When a Zn atom (neighbours O at 1.87, 1.93, 1.99 and 2.00 Å; nearest metal Zn at 2.92 Å; 2.75 Å from the defect) at interstitial H (charge +1; as a hydroxyl; nearest metals Zn at 2.2 Å, In at 2.5 Å, In at 2.5 Å, Zn at 2.7 Å and In at 2.8 Å) in amorphous oxide of In and Zn in the atomic ratio 5:1 is calculated with r2SCAN (remark: not checked against measurements; a learned potential made the glass; without the cell's charged background, about 0.2 eV higher per unit of positive charge; with the core hole its sign may differ), the initial-state chemical shift of the Zn 1s binding energy from its mean in the defect-free film is -0.39 eV and the defect-induced initial-state shift in the Zn 1s binding energy of the same atom is -0.28 eV.

We ran RPBE//rev-vdW-DF2 on the (110) facet of RhAl, Al/Rh-terminated, with adsorbed N(CH3)2 (surface cell area 1.01 nm²) (remark: not checked against measurements) and found that its adlayer formation energy per adsorbate at 1.0 nm⁻², from CH4(g), NH3(g) and H2(g) is 2.56 eV, its adlayer formation energy per adsorbate at 2.0 nm⁻², from CH4(g), NH3(g) and H2(g) is 2.54 eV, its adlayer formation energy per adsorbate at 3.0 nm⁻², from CH4(g), NH3(g) and H2(g) is 2.62 eV, its adlayer formation energy per adsorbate at 4.0 nm⁻², from CH4(g), NH3(g) and H2(g) is 2.64 eV, its adlayer formation energy per adsorbate at 4.9 nm⁻², from CH4(g), NH3(g) and H2(g) is 3.02 eV and its adlayer formation energy per adsorbate at 5.9 nm⁻², from CH4(g), NH3(g) and H2(g) is 3.49 eV.

When a surface O atom (bonded to H and 3 La; donating an H bond to O; 0.4 Å above the adsorbate-free surface's top heavy atom) beside reacted MeOH (split into CH3O (on La) and H (on La and O)) on La2O3(0001) (hexagonal phase, clean surface) (adsorption density 0.83 nm⁻²) is calculated with PBEsol ΔSCF on r²SCAN+rVV10 geometries (remark: its lab check passed, but had no case like this; other products may be lower; a little less sure, as it converged slowly), the BE(O 1s) relative to E_vac of the surface prior to adsorption (single-line experimental calibration) is 535.36 eV.

We ran harmonic transition-state theory on rev-vdW-DF2 on the reaction Ru(C2H5)Cl(CO)3* → RuCl(CO)3* + C2H5* on Al-terminated RuAl(100) (remark: this method missed its lab check on barriers) and found that its log10 of the rate constant of the forward reaction in s⁻¹ at 200 °C is 7.4, its log10 of the rate constant of the forward reaction in s⁻¹ at 300 °C is 8.6, its log10 of the rate constant of the forward reaction in s⁻¹ at 400 °C is 9.4 and its log10 of the site-normalized backward rate constant in s⁻¹ at unit coverages, 300 °C is 0.9.

We ran binary-encounter-Bethe (BEB) theory on Hartree-Fock orbitals with an ωB97M-V threshold on gaseous AlCl(NMe2) (name: chloro(dimethylamido)aluminium) (remark: not checked against measurements) and found that its 8 eV total electron ionisation (EI) cross-section is 0.00345 Å², its 10 eV total electron ionisation (EI) cross-section is 0.397 Å², its 12 eV total electron ionisation (EI) cross-section is 0.977 Å², its 15 eV total electron ionisation (EI) cross-section is 2.38 Å², its 20 eV total electron ionisation (EI) cross-section is 5.51 Å² and its 30 eV total electron ionisation (EI) cross-section is 9.82 Å².

When an In atom (bonded to 5 O at 2.02 to 2.21 Å) in melt-quenched amorphous InGaZnO4 (quench rate 3 K/ps) (defect-free quenched configuration #4) is calculated with LAK on r²SCAN geometries (remark: such values missed their lab check, which had only other elements; a learned potential made the glass), the QCC C_Q for In-115 is -262 MHz.

We ran ωB97M-V//ωB97X-D3(BJ) on gaseous SiMe(NC4H8) (name: methyl(pyrrolidino)silicon) and found that its weight of Si-centered 3p orbitals in the vertical-ionization hole orbital is 46 %, its weight of Si-centered 3s orbitals in the vertical-ionization hole orbital is 28 %, its weight of C-centered 2p orbitals in the vertical-ionization hole orbital is 15 %, its weight of H-centered 1s orbitals in the vertical-ionization hole orbital is 4 % and its root-mean-square (RMS) radius of the orbital from which the electron is removed in vertical ionization is 1.7 angstrom.

When an O atom (bonded to 4 In; 3.52 Å from the defect) at interstitial H (charge -1; as a hydroxyl; nearest metals In at 2.6 Å, In at 2.7 Å, In at 2.8 Å, In at 2.9 Å and In at 2.9 Å) in amorphous In2O3 is calculated with HSE06 on r²SCAN geometries (remark: such values missed their lab check; a learned potential made the glass; it may ionize in a larger cell; metals trap two of the electrons, and in HSE06 such forms are almost never as stable as charge +1; includes a lasting rearrangement of the glass), the C_Q(¹⁷O) is -3.25 MHz.